| compound | space group | system | method | result |
|---|---|---|---|---|
| Li₈PbBi₂ZnO₁₂ | P2 | - | r2SCAN | energy of formation -1.63 eV per atom |
| B1 AlN | - | - | r²SCAN+rVV10 | density-of-states mass of the electrons 0.88 mₑ; density-of-states mass of the holes 3.10 mₑ; electrons' least distance to the next band, among the states near their edge 0.34 eV; electron mass in the lightest direction 0.43 mₑ; electron mass in the heaviest direction 0.43 mₑ; distance from the electrons' edge to the other spin's 0.00 eV |
| Ti5Al11 | C2/m | - | r2SCAN | volume 15.7 Å³ per atom |
| NaSrCaSiO₄F | Fmmm | (101) facet | r2SCAN | surface energy 0.99 J/m² |